{"formula": "Sr2AgZn7", "sg": "P-4m2", "case": "(001) surface, ending in Sr over Zn and AgZn", "xc": "r²SCAN", "vacuum work function [eV]": 2.2}
{"formula": "Nd4MgIr (110) surface", "sg": "F-43m", "case": "Mg termination above Ir, 5 Nd and Nd6Mg2Ir2", "xc": "r²SCAN", "vacuum work function [eV]": 3.0}
{"formula": "Cu3GaAl2Se6", "sg": "C2", "case": "(11-2) surface, ending in 3 Se over 3 Al, 3 Se and Ga2Al, from the bulk band edges", "xc": "r²SCAN", "ionization potential (IP) [eV]": 5.3}
{"formula": "hexagonal La2O3", "sg": "P-3m1", "case": "N on O's site next to a vacancy of O", "xc": "HSE06", "remark": "a level of N_O–v_O may be missing", "metastable charge-state transition level (+5/+4) referenced to the VBM [eV]": 1.43, "metastable charge-state transition level (+5/+4) under the CBM [eV]": 3.88, "metastable charge-state transition level (+4/+3) referenced to the VBM [eV]": 1.85, "metastable charge-state transition level (+4/+3) under the CBM [eV]": 3.46, "metastable charge-state transition level (+3/+2) referenced to the VBM [eV]": 1.70, "metastable charge-state transition level (+3/+2) under the CBM [eV]": 3.60}
{"formula": "HfZrO4", "sg": "Pc", "case": "vacancy on the O sublattice complexed with Ta at the Hf position, an ordered alloy", "xc": "HSE06", "metastable charge-state transition level (+3/+2) referenced to the VBM [eV]": 3.65, "metastable charge-state transition level (+3/+2) under the CBM [eV]": 1.94, "metastable charge-state transition level (+2/+1) referenced to the VBM [eV]": 3.46, "metastable charge-state transition level (+2/+1) under the CBM [eV]": 2.12, "metastable charge-state transition level (−3/−4) referenced to the VBM [eV]": 5.55, "metastable charge-state transition level (−3/−4) under the CBM [eV]": 0.03}
{"formula": "CaNiCoGe2", "sg": "I4/mmm", "case": "chemically disordered alloy", "xc": "r²SCAN", "mixing energy per atom (ΔE_mix) [meV per atom]": 5.2, "interaction parameter Ω [eV per shared site]": 0.052, "crystal density [g/cm^3]": 6.18, "(V − V_Vegard)/V_Vegard [%]": 0.6}
{"formula": "Al2SbAs", "sg": "I-42d", "case": "Mg on Al's site, in the growth that favours it most", "xc": "r2SCAN+rVV10 with HSE06 band edges", "defect formation energy of the 0 charge state for EF at the valence band edge [eV]": 1.27, "defect formation energy of the -1 charge state for EF at the valence band edge [eV]": 1.31}
{"formula": "NaCl-type SrTe", "case": "Li at the Sr position", "xc": "r2SCAN+rVV10 with HSE06 band edges", "remark": "further charges may be stable", "free-to-bound emission linewidth at room temperature (electron capture in charge state 0) [eV]": 0.29}
{"formula": "Ga0.756In0.244Sb", "sg": "F-43m", "case": "chemically disordered alloy", "xc": "r2SCAN+rVV10", "heat of formation [eV atom⁻¹]": -0.2}
{"formula": "InAlSb2", "sg": "I-42d", "case": "Mg at the In position, in the growth that favours it most", "xc": "r2SCAN+rVV10 with HSE06 band edges", "ΔHf (EF = E_VBM + Eg/2) [eV]": 0.12}
{"formula": "Zr2Pd2GaBi (101) surface", "sg": "I-42d", "case": "ZrBi termination above Pd and ZrGa, from the bulk band edges", "xc": "r²SCAN", "ionization potential (IP) [eV]": 4.2}
{"formula": "cubic Laves phase CaPt2 (100) surface", "case": "Ca termination above 2 Pt and, on the other side, 2 Pt termination above Ca", "xc": "r²SCAN", "averaged surface energy E_surf [J/m^2]": 1.48, "average isotropic surface stress (positive = tensile) [N/m]": 1.8}
{"formula": "BiMgVO5", "sg": "P2_1/c", "case": "Mg-on-Bi antisite defect", "xc": "r2SCAN with HSE06 band edges", "charge-state transition level (0/−1) referenced to the VBM [eV]": 1.14, "charge-state transition level (0/−1) under the CBM [eV]": 3.26}
{"formula": "CoSn", "sg": "P6/mmm", "case": "neutral Co vacancy, Co-rich", "xc": "r²SCAN", "energy of formation [eV]": 0.3}
{"formula": "Li6Nb2O7", "sg": "P-1", "case": "vacancy on the Li sublattice, site 2i at 0.26 0.12 0.15", "xc": "r2SCAN with HSE06 band edges", "remark": "further charges may be stable; By its imaginary polar vibration the perfect crystal would distort at 0 K, and these numbers are for the undistorted form", "number of unpaired spins in charge state +3": 0.00, "number of unpaired spins in charge state +2": 1, "number of unpaired spins in charge state +1": 0.00, "number of unpaired spins in charge state -1": 0.00}
{"formula": "fcc Cu", "case": "dilute Sc impurity", "xc": "r²SCAN", "remark": "it replaces Cu", "solution energy relative to the elemental solute [eV]": -0.03, "enthalpy of solution at saturation [eV]": 0.97, "solute misfit volume [Å³ per solute atom]": 9.2, "maximum binding energy between the solute and a neighbouring vacancy [eV]": 0.35}